First-principles data

At the PBEsol level, MgSc6Sn (No. 187) shows a ΔH_f of -0.24 eV atom⁻¹.